{"compound": "otherwise hydrogen-covered silicon (110) surface", "system": "reaction SiH2Cl2(g) → SiHCl2* + H* (dissociative adsorption) at two top atoms that surface each other across a trough (bare Si and bare Si), 1.25 nm² slab cell", "method": "r2SCAN+rVV10", "remark": "not checked against measurements", "E_ads before reaction (negative = bound) [eV]": -0.28, "product energy referenced to the separated reactants [eV]": -2.33}